With rev-vdW-DF2, we obtain for a (110) slab of H6PtSr2 (Cmce, #64) (5.1 Å slab) (remark: doubtful: it includes the strain energy of another functional's geometry) a surface energy γ of 0.74 J/m^2.
With r2SCAN+D3(BJ)-ATM, we obtain for a (110) slab of MgSnSr2 (Fm-3m, #225) (11.3 Å slab) a surface energy γ of 0.61 J/m^2.
With optPBE-vdW, we obtain for a (110) slab of La2OSe2 (Cmc21, #36) (16.1 Å slab) (remark: doubtful: it includes the strain energy of another functional's geometry) a surface energy γ of 1.01 J/m^2.
With N12, we obtain for a (0001) slab of CaSn6Sr (R-3m, #166) (10.9 Å slab) (remark: doubtful: it includes the strain energy of another functional's geometry) a surface energy γ of 0.38 J/m^2.
Calculations on a (010) slab of CsF2Tl (C2/m, #12) (8.3 Å slab) with PBEsol yield a surface energy γ of 0.13 J/m^2.
With AM05, we obtain for the (001) surface of Mg2SiO4 (Fddd) (13.5 Å film) (remark: doubtful: it includes the strain energy of another functional's geometry) a surface energy γ of 1.20 J/m^2.
Calculations on a (110) slab of Fe3RuTi4 (P4/mmm, #123) (8.4 Å slab) with HSE06 (remark: doubtful: it includes the strain energy of another functional's geometry) yield a surface energy γ of 3.24 J/m^2.
Calculations on a (11-20) slab of In4P3Sb (R3m, #160) (4.3 Å slab) with PBEsol yield a surface energy γ of 0.46 J/m^2.
With r2SCAN+D3(BJ)-ATM, we obtain for a (001) slab of AgCu4 (C2/m, #12) (4.1 Å slab) a surface energy γ of 2.00 J/m^2.
Calculations on the (11-20) surface of GdGa2 (P6/mmm) (6.3 Å film) with PBEsol yield a surface energy γ of 1.40 J/m^2.
Calculations on a (100) slab of CoPtW2 (I4/mmm, #139) (3.8 Å slab) with MACE-MPA-0 (machine-learned potential) yield a surface energy γ of 2.54 J/m^2.
With r2SCAN, we obtain for a (10-10) slab of LiNaNb2Se4 (P-3m1, #164) (12.1 Å slab) a surface energy γ of 1.09 J/m^2.
Calculations on a (10-10) slab of Co3Ru (P-3m1, #164) (6.7 Å slab) with r2SCAN yield a surface energy γ of 2.26 J/m^2.
Calculations on the (110) surface of GdNbO4 (C2/c) (14.4 Å film) with HSE06 (remark: doubtful: it includes the strain energy of another functional's geometry) yield a surface energy γ of 1.07 J/m^2.
Calculations on a (110) slab of CoHfIrSc (F-43m, #216) (6.7 Å slab) with r2SCAN yield a surface energy γ of 2.06 J/m^2.
With MS-PBEl, we obtain for a (100) slab of Ca2MgO3 (Immm, #71) (9.7 Å slab) (remark: doubtful: it includes the strain energy of another functional's geometry) a surface energy γ of 1.56 J/m^2.
With r2SCAN, we obtain for a (100) slab of Al3Ga8 (C2/m, #12) (4.3 Å slab) a surface energy γ of 0.67 J/m^2.
Calculations on a (110) slab of Al2CoCu (Fm-3m, #225) (8.2 Å slab) with PBEsol yield a surface energy γ of 1.63 J/m^2.
With SevenNet-l3i5 (machine-learned potential), we obtain for a (110) slab of thortveitite-type scandium pyrogermanate (C2/m, #12) (10.3 Å slab) a surface energy γ of 0.78 J/m^2.
Calculations on a (100) slab of Sc5Si2Te2 (Cmce, #64) (14.2 Å slab) with HSE06 (remark: doubtful: it includes the strain energy of another functional's geometry) yield a surface energy γ of 0.42 J/m^2.
Calculations on a (100) slab of AuBa2 (I4/mcm, #140) (15.7 Å slab) with HSE06 (remark: doubtful: it includes the strain energy of another functional's geometry) yield a surface energy γ of 0.21 J/m^2.
With PBEsol, we obtain for a (0001) slab of In7Mg2 (P-31m, #162) (14.6 Å slab) a surface energy γ of 0.56 J/m^2.
With HSE06, we obtain for a (100) slab of CdTe3Zn2 (Cmc21, #36) (13.1 Å slab) a surface energy γ of 0.22 J/m^2.
Calculations on a (11-20) slab of InKO2 (P63/mmc, #194) (8.3 Å slab) with HSE06 yield a surface energy γ of 0.84 J/m^2.
Calculations on a (100) slab of As2Ni2U (P4/nmm, #129) (4.1 Å slab) with MACE-MPA-0 (machine-learned potential) yield a surface energy γ of 0.73 J/m^2.
Calculations on a (0001) slab of Ni2Se3 (R-3c, #167) (7.8 Å slab) with PBEsol yield a surface energy γ of 0.28 J/m^2.
Calculations on a (110) slab of Ru5TaTi4 (P4/mmm, #123) (6.5 Å slab) with PBEsol yield a surface energy γ of 2.77 J/m^2.
With r2SCAN, we obtain for a (010) slab of Ag4Au3 (Immm, #71) (4.1 Å slab) a surface energy γ of 1.07 J/m^2.
With HSE06, we obtain for the (11-20) surface of YTaN2 (P63/mmc) (7.9 Å film) (remark: doubtful: it includes the strain energy of another functional's geometry) a surface energy γ of 2.35 J/m^2.
With r2SCAN, we obtain for the (010) surface of Sc6SiS5 (C2/m) (5.5 Å film) a surface energy γ of 1.12 J/m^2.
With BEEF-vdW, we obtain for a (11-20) slab of CHf2Mg (R3m, #160) (9.8 Å slab) (remark: doubtful: it includes the strain energy of another functional's geometry) a surface energy γ of 2.00 J/m^2.
With HSE06, we obtain for a (100) slab of Rh2Zr (Pnma, #62) (11.1 Å slab) (remark: doubtful: it includes the strain energy of another functional's geometry) a surface energy γ of 2.17 J/m^2.